compound, space group, case, functional, remark, result
anatase (titanium(IV) oxide), -, "Co_Ti, net spin 1 μB at charge 0 and 2 μB at charge -1, in a metastable form at charge -1", DD-r2SCAN + one-dimensional multiphonon theory with HSE06 coupling, "the same atoms are lower as another defect; a lower electronic state was found; other routes probably dominate; depends on where the coupling is taken; such values missed their lab check badly, and real capture can be far faster", direct MPE electron capture cross section at room temperature (initial charge 0) 3.7e-21 cm²
amorphous MgSiO3, -, "reaction Mg-O + H2 → Mg-H + H-O of one molecule with one Mg-O bond, at one 2.02 Å bond picked for a low product, with the attacked Mg bonded to 5 O, and the leaving O to 1 Si and 2 Mg at angles of 91° and 137° to the bond", transition-state theory on r2SCAN+rVV10, not checked against measurements; a learned potential made the glass; other bonds change too; no tunnelling or back reaction, "common logarithm of the preexponential factor A in s⁻¹ (T = 25 °C, zero-point contribution included) 12.2; common logarithm of the preexponential factor A in s⁻¹ (T = 400 °C, zero-point contribution included) 12.1; common logarithm of the preexponential factor A in s⁻¹ (T = 900 °C, zero-point contribution included) 12.0"
amorphous ternary oxide containing gallium and zinc in a mole ratio of 1 to 5, -, "O atom (of a hydroxyl; neighbours Ga at 1.90 Å (which has 4 O), Zn at 2.19 Å (4 O), Zn at 2.41 Å (4 O); H at 0.991 Å; 0.99 Å from the defect) at interstitial H (charge +1; as a hydroxyl; nearest metals Zn at 2.4 Å, Ga at 2.5 Å, Zn at 2.6 Å, Zn at 2.6 Å and Zn at 2.8 Å), 1 eV broadening, energy scale calibrated to ZnO's measured peak", r2SCAN with a full core hole, such values missed their lab check; a learned potential made the glass; includes a lasting rearrangement of the glass, "O K-edge absorption onset at a cross section of 0.25 Mb 533.47 eV; centre of gravity of the oxygen K-edge X-ray absorption spectrum over 528–548 eV 539.32 eV; E_peak (O K-edge XAS, peak 1 of 3) 535.4 eV; absorption peak position E_peak at the O K edge (peak 2 of 3) 537.2 eV; O K-edge XANES peak position (peak 3 of 3) 546.2 eV"
the gas-phase abstraction Ga(CH3)3 + NH2 → Ga(CH2)(CH3)2 + NH3, -, -, transition-state theory with Eckart tunneling on PW6B95-D3(BJ)//ωB97X-D3(BJ), -, "log10 k at 100 °C (high-pressure limit, k in cm³ molecule⁻¹ s⁻¹) -15.5; log10 k at 200 °C (high-pressure limit, k in cm³ molecule⁻¹ s⁻¹) -15.1; log10 k at 300 °C (high-pressure limit, k in cm³ molecule⁻¹ s⁻¹) -14.7; log10 k at 400 °C (high-pressure limit, k in cm³ molecule⁻¹ s⁻¹) -14.4"
ordered Ga₀.₇₅Al₀.₂₅P, P-43m, "Clᵢ, an ordered alloy", DD-RSH-CAM, a lower state may be missing; this method missed its lab check, "maximum stable charge state, q_max 1 e; q_min (lowest stable charge state) -1 e"
germanium (Ge), -, Nb_Ge, r2SCAN with HSE06 band edges, a further charge may be stable; this method missed its lab check, "maximum stable charge state, q_max 0.00 e; q_min (lowest stable charge state) -1 e"
interstitial B in amorphous Ru₈₀P₂₀, -, "relaxed from the largest voids, mean over sites", PBEsol on r2SCAN geometries, the same calculation in r2SCAN missed its lab check; a learned potential made the glass; some hops end in hardly any well; single hops understate the barrier to diffusion, minimum single-hop barrier 1.04 eV
reaction CH₃C(O)OOH + Si(OH)₃(Ge(SiH₃)₃) → CH₃COOH + Si(OH)₃(OGe(SiH₃)₃) in water, -, "undissociated molecules at 1 mol/L in pure water, no explicit solvent", ωB97M-V/SMD//B3LYP-D4, checked against only a few measurements, Gibbs free energy of reaction at 25 °C -443.3 kJ/mol; reaction electronic energy -453.0 kJ/mol
pristine β-Si₃N₄(0001), -, "C atom (bonded to 3 H and C; 3.5 Å above the adsorbate-free surface's top heavy atom; one of 3 alike) of intact adsorbed Si(OEt)4, coverage 0.67 per nm²", HSE06 ΔSCF on r2SCAN+rVV10 geometries, "not checked against measurements; the surface is metastable, as it has a lower form; partly dissociated, with a bond stretched by over 18%", shift in C 1s core-electron binding energy from that of C bonded to 3 H and C in gas-phase Si(OEt)4 0.36 eV
reaction TiF₄(g) + 16/3 SiH₄(g) → TiSi₂(s) + 1/3 SiHF₃(g) + 3 SiH₃F(g) + 6 H₂(g), -, -, ωB97M(2) with measured sublimation enthalpies and rev-vdW-DF2's formation energy of the solid, the same calculation in ωB97M-V missed its lab check, enthalpy of reaction at 298 K -1.66 eV
HfSiO4, I41/amd, "vacancy of O next to interstitial H, charge -1, atom: Si with 3 O at 1.68 to 1.71 Å, 1.4 Å from the defect", HSE06 ΔSCF on r2SCAN geometries, such values missed their lab check; the frozen core may make Si's shifts 10 to 20% too large, binding-energy shift of the Si 2p photoemission peak from its position in the defect-free material -1.86 eV
bulk CdF2, Fm-3m, etch reaction CdF2(s) + 2 HBr(g) → CdBr2(g) + 2 HF(g), rev-vdW-DF2//r2SCAN+rVV10, only r2SCAN+rVV10 has a lab check's verdict, overall reaction energy per atom removed 0.51 eV